Calculated properties

We ran GGA-PBEsol on Mo substituting for Cr in CrCo7 (Fm-3m) (1 in 4) (remark: doubtful) and found that its substitution energy E$_{sub}$ is 0.11 eV.

We ran r²SCAN on a chlorine-on-sulfur substitution (site 3 of 4) in ReTaS$_{4}$ (P$\bar{1}$, No. 2) (1 in 24) (remark: doubtful: it includes the strain energy of another functional's geometry) and found that its substitution energy E$_{sub}$ is -0.44 eV.

We ran LDA on a bismuth-on-tellurium substitution (4-fold site) in SnTl$_{2}$Te$_{5}$ (Fmmm, No. 69) (1 in 20) (remark: doubtful: it includes the strain energy of another functional's geometry) and found that its substitution energy E$_{sub}$ is 0.04 eV.

We ran r²SCAN on a sulfur-on-oxygen substitution (next to 3 Hf and 3 Zr) in ordered Hf$_{0.75}$Zr$_{2.25}$O (R32, No. 155) (1 in 8) (remark: doubtful) and found that its substitution energy E$_{sub}$ is 2.98 eV.

We ran r²SCAN on a lead-on-iridium substitution in L10 IrV (1 in 16) and found that its substitution energy E$_{sub}$ is 2.19 eV.

We ran MACE-MPA-0 (machine-learned potential) on a silver-on-indium substitution in InZnLa (P6$_{3}$mc, No. 186) (1 in 8) and found that its substitution energy E$_{sub}$ is 0.55 eV.

When Sn substituting for Ge in rutile GeO2 (P42/mnm) (1 in 16) is calculated with MS1 (remark: doubtful: it includes the strain energy of another functional's geometry), the substitution energy E$_{sub}$ is 0.53 eV.

When an iodine-on-tellurium substitution (site 1 of 3) in CdMg$_{2}$Te$_{3}$ (Cc, No. 9) (1 in 18) is calculated with r²SCAN+D3(BJ) (remark: doubtful: it includes the strain energy of another functional's geometry), the substitution energy E$_{sub}$ is 1.27 eV.

We ran PET-OMat-S (machine-learned potential) on Cd substituting for Al (site 1 of 2) in CuAl3 (I4/mmm) (1 in 24) and found that its substitution energy E$_{sub}$ is 0.59 eV.

We ran GGA-PBEsol on S substituting for F in AgCrTeF2 (P2/m) (1 in 12) and found that its substitution energy E$_{sub}$ is 3.04 eV.

We ran r²SCAN+D3(BJ)+SOC on La substituting for Ca in BaCaMg (C2/m) (1 in 12) (remark: doubtful: it includes the strain energy of another functional's geometry) and found that its substitution energy E$_{sub}$ is 0.45 eV.

We ran r²SCAN+rVV10+SOC on Al substituting for Ge (next to 2 Ni, 2 Pt and 6 Ti) in Ti3Pt2NiGe3 (Imm2) (1 in 12) (remark: doubtful: it includes the strain energy of another functional's geometry) and found that its substitution energy E$_{sub}$ is 0.75 eV.